Simulation summary

## Sc2Si3 [Fdd2]
r²SCAN results
nearest neighbours (Si–Si): 2.45 Å
nearest neighbours (Sc–Si): 2.78 Å

## MnCoGa2 [No. 139]
r²SCAN results
mean Bader charge (Mn): 0.46 e
mean Bader charge (Co): -0.25 e
mean Bader charge (Ga): -0.11 e

## SnBi2As3 [I4/mmm]
r²SCAN+rVV10 results
resistivity times mean free path along worst axis: 15.6 ×10⁻¹⁶ Ω m²

## BaAu4As2 [No. 12]
r²SCAN+rVV10 results
remark: elastically unstable
density: 10.7 g/cm³

## TiAuZn2 [No. 216]
r²SCAN results
permittivity at 633 nm (ε1): 1.1
permittivity at 633 nm (ε2): 16

## C14H8Mn2N2O10 [P21/c]
r²SCAN+rVV10 results
Neel temperature: 5.6 K
mean field temperature: 16 K
Curie Weiss temperature: -16 K
magnon bandwidth: 1.6 meV
fastest magnon speed: 0.89 km/s

## La2ZnSi [No. 11]
r²SCAN results
mean Bader basin volume (La): 26.7 Å³
mean Bader basin volume (Zn): 24.3 Å³
mean Bader basin volume (Si): 29.6 Å³

## Ba2MnTeO6 [No. 225]
r²SCAN+U results
mean Bader basin volume (Ba): 21.7 Å³
mean Bader basin volume (Mn): 9.4 Å³
mean Bader basin volume (Te): 8.4 Å³
mean Bader basin volume (O): 13.0 Å³

## NaGaS2 [I-42d]
HSE results
computed least direct gap: 3.80 eV
computed band gap with spin-orbit coupling: 3.79 eV

## SrPd2In [No. 51]
r²SCAN results
interband ε2 (3 eV): 8.0
interband ε2 (5 eV): 3.7

## LaCrMnC2 [No. 119]
r²SCAN results
unscreened plasma energy of free electrons: 2.94 eV
least unscreened plasma energy over polarisations: 1.64 eV
lowest plasmon: 12.19 eV
plasmonic quality −ε1/ε2 at 633 nm: 0.04
sunlight absorbed by an opaque piece: 47 %
daylight through a 10 nm film: 30 %

## AgZnRhF6 [No. 163]
r²SCAN results
r2SCAN gap without the coupling: 2.22 eV

## Mg3ZnSn2 [No. 72]
r²SCAN results
states at the Fermi level per eV per atom of its element (Zn 3d): 0.011
states at the Fermi level per eV per atom of its element (Sn 5s): 0.022
states at the Fermi level per eV per atom of its element (Sn 5p): 0.49

## Ti2Rh9Cu [P4/mmm]
r²SCAN results
states at the Fermi level: 0.80 per eV per atom

## LiCaP3O9 [No. 2]
r²SCAN+SOC results
valence spin splitting: 0.00 meV
valence spin splitting coefficient α: 0.00 eV Å
conduction spin splitting: 0.00 meV
conduction spin splitting coefficient α: 0.00 eV Å

## Sc2Pt2Ga3Ge [No. 8]
r²SCAN results
electrons per atom (filled shells, Sc 3d): 1.8
band centre from the Fermi level (filled shells, Sc 3d): -2.38 eV
electrons per atom (filled shells, Pt 5d): 8.9
band centre from the Fermi level (filled shells, Pt 5d): -4.25 eV
electrons per atom (filled shells, Ga 4s): 1.1
band centre from the Fermi level (filled shells, Ga 4s): -7.36 eV